Simulation summary

We ran r²SCAN on 312 MAX phase Hf3SnC2 and found that its width of the hyperbolic frequency range is 0.00 eV and its mean interband ε″ (800–2500 nm) is 24.